According to ωB97M-V//r2SCAN+rVV10, WF6 adsorbed on a full inhibitor layer of acetic acid (bound by AcOH + OH* → C2H3O2* + H2O; 3.4 per nm²), less one molecule per cell, on amorphous SiO2 with 4.1 OH per 100 Å² of surface (slab cell with a surface area of 1.45 nm²) (remark: not checked against measurements; one patch of a glass that a learned potential made; the slab has a lower form) has a molecular adsorption energy (negative if bound) of -0.38 eV.
At the optB88-vdW//r2SCAN+rVV10 level, bis(cyclopentadienyl)ruthenium adsorbed on a full inhibitor layer of acetic acid (bound by AcOH → C2H3O2* + ½ H2; 5.6 per nm²) on clean TiN(100) (slab cell with a surface area of 1.78 nm²) (remark: not checked against measurements) shows a molecular adsorption energy (negative if bound) of -0.63 eV.
At the optB88-vdW//r2SCAN+rVV10 level, MoCl5 adsorbed on a full inhibitor layer of trimethylamine (bound by NMe3 → C3H8N* + ½ H2; 3.4 per nm²), less one molecule per cell, on bare W(110) (1.48 nm² cell) (remark: not checked against measurements) shows a molecular adsorption energy (negative if bound) of -4.12 eV.
According to rev-vdW-DF2//r2SCAN+rVV10, tricarbonyl(trimethylenemethane)ruthenium adsorbed on a full inhibitor layer of acetic acid (bound by AcOH → C2H3O2* + ½ H2; 7.6 per nm²) on clean Ru(0001) surface (slab cell with a surface area of 1.57 nm²) (remark: not checked against measurements) has a molecular adsorption energy (negative if bound) of -0.30 eV.
At the r2SCAN+rVV10 level, tetrakis(dimethylamido)hafnium adsorbed on a full inhibitor layer of dichlorodimethylsilane (bound by SiMe2Cl2 + H* → SiC2H6Cl* + HCl; 2.6 per nm²), less one molecule per cell, on non-crystalline Si3N4 with 4.3 surface NH2 and 4.3 surface NH per square nanometer (slab cell with a surface area of 1.16 nm²) (remark: not checked against measurements; one patch of a glass that a learned potential made; the slab has a lower form) shows a molecular adsorption energy (negative if bound) of -0.89 eV.
At the ωB97M-V//r2SCAN+rVV10 level, imidazole adsorbed on amorphous HfO2 with 6.7 OH per 100 Å² of surface (slab cell with a surface area of 1.19 nm²) (remark: not checked against measurements; one patch of a glass that a learned potential made) shows a molecular adsorption energy (negative if bound) of -1.63 eV.